Simulation summary

When the Sn + La system (two neutral atoms in free space) (zero of energy at infinitely separated atoms, lowest electronic state obtained) is calculated with scalar-relativistic ωB97M-V (remark: not checked against measurements), the potential energy of interaction with the atoms 2.4 Å apart is -0.996 eV and the potential energy of interaction with the atoms 2.6 Å apart is -1.672 eV.

We ran scalar-relativistic ωB97M-V on the Pd + Tl system (two neutral atoms in free space) (zero of energy at infinitely separated atoms, lowest electronic state obtained) (remark: not checked against measurements) and found that its potential energy of interaction with the atoms 0.4 Å apart is 8280.9 eV, its potential energy of interaction with the atoms 0.45 Å apart is 5778.4 eV, its potential energy of interaction with the atoms 0.5 Å apart is 4160.2 eV, its potential energy of interaction with the atoms 0.6 Å apart is 2313.9 eV, its potential energy of interaction with the atoms 0.7 Å apart is 1337.1 eV and its potential energy of interaction with the atoms 0.8 Å apart is 790.4 eV.

When an isolated pair of neutral As and Se atoms (lowest electronic state found, relative to the separate atoms) is calculated with scalar-relativistic Hartree-Fock (remark: not checked against measurements), the potential energy of interaction with the atoms 2 Å apart is -0.553 eV.

We ran scalar-relativistic PBE0 on the Na + Y system (two neutral atoms in free space) (zero of energy at infinitely separated atoms, lowest electronic state obtained) (remark: not checked against measurements) and found that its potential energy of interaction with the atoms 0.5 Å apart is 895.7 eV, its potential energy of interaction with the atoms 0.6 Å apart is 512.2 eV, its potential energy of interaction with the atoms 0.7 Å apart is 298.9 eV, its potential energy of interaction with the atoms 0.8 Å apart is 184.4 eV, its potential energy of interaction with the atoms 0.9 Å apart is 120.7 eV and its potential energy of interaction with the atoms 1 Å apart is 82.53 eV.

We ran scalar-relativistic MP2 on the Fe + Zr system (two neutral atoms in free space) (zero of energy at infinitely separated atoms, lowest electronic state obtained) (remark: not checked against measurements) and found that its potential energy of interaction with the atoms 0.35 Å apart is 4626.0 eV, its potential energy of interaction with the atoms 0.4 Å apart is 3215.6 eV, its potential energy of interaction with the atoms 0.45 Å apart is 2306.2 eV, its potential energy of interaction with the atoms 0.5 Å apart is 1683.4 eV, its potential energy of interaction with the atoms 0.6 Å apart is 946.3 eV and its potential energy of interaction with the atoms 0.7 Å apart is 525.0 eV.

When an isolated pair of neutral F and Hf atoms (lowest electronic state found, relative to the separate atoms) is calculated with scalar-relativistic Hartree-Fock (remark: not checked against measurements; lacks spin-orbit coupling, which matters here), the potential energy of interaction with the atoms 1.4 Å apart is 2.756 eV, the potential energy of interaction with the atoms 1.5 Å apart is -1.032 eV and the potential energy of interaction with the atoms 1.6 Å apart is -3.254 eV.

When an isolated pair of neutral V and Bi atoms (lowest electronic state found, relative to the separate atoms) is calculated with scalar-relativistic Hartree-Fock (remark: not checked against measurements; lacks spin-orbit coupling, which matters here), the potential energy of interaction with the atoms 1.6 Å apart is 21.47 eV, the potential energy of interaction with the atoms 1.8 Å apart is 10.61 eV, the potential energy of interaction with the atoms 2 Å apart is 5.022 eV, the potential energy of interaction with the atoms 2.2 Å apart is 2.257 eV and the potential energy of interaction with the atoms 2.4 Å apart is 0.814 eV.

We ran scalar-relativistic CCSD(T) on the Li + Se system (two neutral atoms in free space) (zero of energy at infinitely separated atoms, lowest electronic state obtained) (remark: not checked against measurements) and found that its potential energy of interaction with the atoms 0.35 Å apart is 602.8 eV, its potential energy of interaction with the atoms 0.4 Å apart is 443.3 eV, its potential energy of interaction with the atoms 0.45 Å apart is 331.7 eV, its potential energy of interaction with the atoms 0.5 Å apart is 249.4 eV, its potential energy of interaction with the atoms 0.6 Å apart is 142.7 eV and its potential energy of interaction with the atoms 0.7 Å apart is 84.60 eV.

When the He–He pair (neutral atoms, isolated) (zero of energy at infinitely separated atoms, lowest electronic state obtained) is calculated with scalar-relativistic PBE0 (remark: the same calculation in r2SCAN missed its lab check on noble gases' repulsion below 80 eV), the potential energy of interaction with the atoms 0.05 Å apart is 923.6 eV, the potential energy of interaction with the atoms 0.07 Å apart is 603.1 eV, the potential energy of interaction with the atoms 0.1 Å apart is 370.4 eV, the potential energy of interaction with the atoms 0.125 Å apart is 267.1 eV, the potential energy of interaction with the atoms 0.15 Å apart is 201.9 eV and the potential energy of interaction with the atoms 0.2 Å apart is 127.3 eV.

When the As + Nb system (two neutral atoms in free space) (zero of energy at infinitely separated atoms, lowest electronic state obtained) is calculated with scalar-relativistic LDA (remark: not checked against measurements), the potential energy of interaction with the atoms 1.3 Å apart is 40.85 eV, the potential energy of interaction with the atoms 1.4 Å apart is 24.97 eV, the potential energy of interaction with the atoms 1.5 Å apart is 14.61 eV, the potential energy of interaction with the atoms 1.6 Å apart is 7.371 eV, the potential energy of interaction with the atoms 1.8 Å apart is -0.782 eV and the potential energy of interaction with the atoms 2 Å apart is -3.983 eV.

We ran scalar-relativistic r2SCAN on an isolated pair of neutral He and Ar atoms (lowest electronic state found, relative to the separate atoms) (remark: this method missed its lab check on noble gases' repulsion below 80 eV) and found that its potential energy of interaction with the atoms 0.25 Å apart is 622.8 eV, its potential energy of interaction with the atoms 0.3 Å apart is 440.0 eV, its potential energy of interaction with the atoms 0.35 Å apart is 317.4 eV, its potential energy of interaction with the atoms 0.4 Å apart is 232.1 eV, its potential energy of interaction with the atoms 0.45 Å apart is 172.0 eV and its potential energy of interaction with the atoms 0.5 Å apart is 129.4 eV.

We ran scalar-relativistic r2SCAN on an isolated pair of neutral He and N atoms (lowest electronic state found, relative to the separate atoms) (remark: not checked against measurements) and found that its potential energy of interaction with the atoms 1.2 Å apart is 3.597 eV, its potential energy of interaction with the atoms 1.3 Å apart is 3.238 eV, its potential energy of interaction with the atoms 1.4 Å apart is 2.317 eV, its potential energy of interaction with the atoms 1.5 Å apart is 1.647 eV, its potential energy of interaction with the atoms 1.6 Å apart is 1.163 eV and its potential energy of interaction with the atoms 1.8 Å apart is 0.571 eV.

We ran scalar-relativistic ωB97M-V on the As + Cd system (two neutral atoms in free space) (zero of energy at infinitely separated atoms, lowest electronic state obtained) (remark: not checked against measurements) and found that its potential energy of interaction with the atoms 0.3 Å apart is 9673.1 eV, its potential energy of interaction with the atoms 0.35 Å apart is 6496.8 eV, its potential energy of interaction with the atoms 0.4 Å apart is 4583.7 eV, its potential energy of interaction with the atoms 0.45 Å apart is 3261.9 eV, its potential energy of interaction with the atoms 0.5 Å apart is 2321.9 eV and its potential energy of interaction with the atoms 0.6 Å apart is 1270.3 eV.

When the B–B pair (neutral atoms, isolated) (zero of energy at infinitely separated atoms, lowest electronic state obtained) is calculated with scalar-relativistic Hartree-Fock (remark: not checked against measurements), the potential energy of interaction with the atoms 1.2 Å apart is -0.177 eV and the potential energy of interaction with the atoms 1.3 Å apart is -1.908 eV.

We ran scalar-relativistic LDA on the Ar + Bi system (two neutral atoms in free space) (zero of energy at infinitely separated atoms, lowest electronic state obtained) (remark: not checked against measurements; lacks spin-orbit coupling, which matters here) and found that its potential energy of interaction with the atoms 1 Å apart is 189.5 eV, its potential energy of interaction with the atoms 1.1 Å apart is 128.7 eV, its potential energy of interaction with the atoms 1.2 Å apart is 88.44 eV, its potential energy of interaction with the atoms 1.3 Å apart is 61.00 eV, its potential energy of interaction with the atoms 1.4 Å apart is 42.07 eV and its potential energy of interaction with the atoms 1.5 Å apart is 28.99 eV.

When the N + Rb system (two neutral atoms in free space) (zero of energy at infinitely separated atoms, lowest electronic state obtained) is calculated with scalar-relativistic MP2 (remark: not checked against measurements), the potential energy of interaction with the atoms 0.15 Å apart is 8686.5 eV, the potential energy of interaction with the atoms 0.2 Å apart is 5034.3 eV, the potential energy of interaction with the atoms 0.25 Å apart is 3260.5 eV, the potential energy of interaction with the atoms 0.3 Å apart is 2186.9 eV, the potential energy of interaction with the atoms 0.35 Å apart is 1497.5 eV and the potential energy of interaction with the atoms 0.4 Å apart is 1054.7 eV.

We ran scalar-relativistic MP2 on the Sb + Pt system (two neutral atoms in free space) (zero of energy at infinitely separated atoms, lowest electronic state obtained) (remark: not checked against measurements) and found that its potential energy of interaction with the atoms 0.9 Å apart is 509.0 eV, its potential energy of interaction with the atoms 1 Å apart is 322.8 eV and its potential energy of interaction with the atoms 1.1 Å apart is 207.2 eV.

We ran scalar-relativistic r2SCAN on the Cd + Pt system (two neutral atoms in free space) (zero of energy at infinitely separated atoms, lowest electronic state obtained) (remark: not checked against measurements; lacks spin-orbit coupling, which matters here) and found that its potential energy of interaction with the atoms 1.8 Å apart is 6.889 eV, its potential energy of interaction with the atoms 2 Å apart is 1.337 eV, its potential energy of interaction with the atoms 2.2 Å apart is -0.715 eV and its potential energy of interaction with the atoms 2.4 Å apart is -1.286 eV.

We ran scalar-relativistic CCSD(T) on the B + Cl system (two neutral atoms in free space) (zero of energy at infinitely separated atoms, lowest electronic state obtained) (remark: not checked against measurements) and found that its potential energy of interaction with the atoms 0.3 Å apart is 924.1 eV, its potential energy of interaction with the atoms 0.35 Å apart is 642.8 eV, its potential energy of interaction with the atoms 0.4 Å apart is 459.0 eV, its potential energy of interaction with the atoms 0.45 Å apart is 336.9 eV, its potential energy of interaction with the atoms 0.5 Å apart is 254.2 eV and its potential energy of interaction with the atoms 0.6 Å apart is 156.5 eV.

When an isolated pair of neutral Ca and Hg atoms (lowest electronic state found, relative to the separate atoms) is calculated with scalar-relativistic r2SCAN (remark: not checked against measurements), the potential energy of interaction with the atoms 2.2 Å apart is 2.442 eV, the potential energy of interaction with the atoms 2.4 Å apart is 1.333 eV, the potential energy of interaction with the atoms 2.6 Å apart is 0.594 eV, the potential energy of interaction with the atoms 2.8 Å apart is 0.191 eV, the potential energy of interaction with the atoms 3 Å apart is -0.012 eV and the potential energy of interaction with the atoms 3.25 Å apart is -0.115 eV.

We ran scalar-relativistic ωB97M-V on the Ni + Cs system (two neutral atoms in free space) (zero of energy at infinitely separated atoms, lowest electronic state obtained) (remark: not checked against measurements) and found that its potential energy of interaction with the atoms 0.3 Å apart is 9306.1 eV, its potential energy of interaction with the atoms 0.35 Å apart is 6251.7 eV, its potential energy of interaction with the atoms 0.4 Å apart is 4391.4 eV, its potential energy of interaction with the atoms 0.45 Å apart is 3108.1 eV, its potential energy of interaction with the atoms 0.5 Å apart is 2216.8 eV and its potential energy of interaction with the atoms 0.6 Å apart is 1209.6 eV.

We ran scalar-relativistic PBE0 on an isolated pair of neutral Ti and Os atoms (lowest electronic state found, relative to the separate atoms) (remark: not checked against measurements; lacks spin-orbit coupling, which matters here) and found that its potential energy of interaction with the atoms 1 Å apart is 126.3 eV, its potential energy of interaction with the atoms 1.1 Å apart is 73.06 eV, its potential energy of interaction with the atoms 1.2 Å apart is 40.71 eV, its potential energy of interaction with the atoms 1.3 Å apart is 20.95 eV, its potential energy of interaction with the atoms 1.4 Å apart is 9.114 eV and its potential energy of interaction with the atoms 1.5 Å apart is 2.259 eV.

We ran scalar-relativistic PBE0 on an isolated pair of neutral Li and Re atoms (lowest electronic state found, relative to the separate atoms) (remark: not checked against measurements) and found that its potential energy of interaction with the atoms 0.125 Å apart is 9388.3 eV, its potential energy of interaction with the atoms 0.15 Å apart is 6687.1 eV, its potential energy of interaction with the atoms 0.2 Å apart is 3691.9 eV, its potential energy of interaction with the atoms 0.25 Å apart is 2240.9 eV, its potential energy of interaction with the atoms 0.3 Å apart is 1463.9 eV and its potential energy of interaction with the atoms 0.35 Å apart is 1001.6 eV.

We ran scalar-relativistic Hartree-Fock on the H + Co system (two neutral atoms in free space) (zero of energy at infinitely separated atoms, lowest electronic state obtained) (remark: not checked against measurements) and found that its potential energy of interaction with the atoms 1.2 Å apart is 1.175 eV.